Computed values

Crystal, Symmetry, System, Functional, Remark, Result, experiment
Cd6ZnSTe6, Cm, "+1% biaxial strain in the (100) plane, other dimensions held", DFT-PBEsol, -, hole effective mass m_h* harmonically averaged over directions 0.141 mₑ; strain energy 1.603 meV atom⁻¹; mean biaxial stress (tension positive) 0.983 GPa, -
Na4TeO5, P-1, "-3.6% biaxial strain in (100), no Poisson relaxation", DFT-PBE, doubtful, hole effective mass m_h* harmonically averaged over directions 7.672 mₑ; strain energy 17.07 meV atom⁻¹, -
GaInN2, P3m1, -1% uniaxial strain parallel to [0001], revPBE, -, hole effective mass m_h* harmonically averaged over directions 0.206 mₑ, -
AlSb, -, -, DFT-PBE, -, hole effective mass m_h* harmonically averaged over directions 0.165 mₑ, hole mass 0.4 m_e (mean value)
AlScO3, R-3, -, DFT (r2SCAN), doubtful, hole effective mass m_h* harmonically averaged over directions 2.056 mₑ, -
vacancy-ordered double perovskite SnCs2Cl6, -, -, DFT-PBE, doubtful, hole effective mass m_h* harmonically averaged over directions 2.017 mₑ, -
SiGe5N8, I-4, -, LAK, doubtful, hole effective mass m_h* harmonically averaged over directions 1.511 mₑ, -
ZnSiN2, R3m, -, DFT (LDA), -, hole effective mass m_h* harmonically averaged over directions 0.666 mₑ, -
GaScO3, R3c, in the unit cell of ScAlO3, mBJ, doubtful, hole effective mass m_h* harmonically averaged over directions 2.342 mₑ, -
Hf2LaKS6, P4/mmm, -, DFT-PBE, -, hole effective mass m_h* harmonically averaged over directions 0.731 mₑ, -
PbGeO2, Cm, at 4 GPa, DFT (LDA), -, hole effective mass m_h* harmonically averaged over directions 2.292 mₑ, -
PtHf4S2Se8, P3m1, -, r2SCAN+D3(BJ), -, hole effective mass m_h* harmonically averaged over directions 1.638 mₑ, -
AlSe, -, "2D form, uniaxial strain ε_xx = -0.75%, x ∥ shortest lattice vector", DFT (LDA), -, hole effective mass m_h* harmonically averaged over directions 0.736 mₑ; strain energy 0.373 meV atom⁻¹; uniaxial stress (tension positive) -0.352 N/m, -
Zn7S5Se2, I-4m2, applied [001]–[100] shear of +3.38%, DFT-PBEsol, -, hole effective mass m_h* harmonically averaged over directions 0.358 mₑ; strain energy 3.241 meV atom⁻¹; stress in shear 1.525 GPa, -
chalcopyrite CdSiAs2, -, -, DFT (r2SCAN), -, hole effective mass m_h* harmonically averaged over directions 0.158 mₑ; melting temperature 1178 K, "melting point 857 °C, or 1130 K (or peritectic or liquidus temperature)"
Sn2ZrPb3O9, Pmm2, "+1% biaxial strain in (001), no Poisson relaxation", DFT (r2SCAN), doubtful, hole effective mass m_h* harmonically averaged over directions 1.740 mₑ, -
B4 MgO, -, at 3 GPa, SCAN, -, hole effective mass m_h* harmonically averaged over directions 0.907 mₑ, -
Zr2Se3S, -, sheet, GFN1-xTB (tight binding), -, hole effective mass m_h* harmonically averaged over directions 0.436 mₑ, -
Bi2Sb2S3Te3, Cm, under biaxial strain of -1% in the (010) plane, DFT (LDA), doubtful: the gap is so narrow that the bands may be inverted, hole effective mass m_h* harmonically averaged over directions 0.128 mₑ, -
AlIn2ScO6, R3, -, DFT (LDA), doubtful, hole effective mass m_h* harmonically averaged over directions 2.159 mₑ, -
NbTaLi8K2O10, P1, under biaxial strain of +0.8% in the (010) plane, optB86b-vdW, -, hole effective mass m_h* harmonically averaged over directions 2.215 mₑ, -
W4S5Te3, Pm, at 3 GPa, PBE+D3(BJ), -, hole effective mass m_h* harmonically averaged over directions 1.111 mₑ, -
VTaO5, Pm, at 9 GPa, DFT (r2SCAN), -, hole effective mass m_h* harmonically averaged over directions 1.720 mₑ, -
Ge3Si3N8, R3, -, GLLB-SC, doubtful, hole effective mass m_h* harmonically averaged over directions 1.478 mₑ, -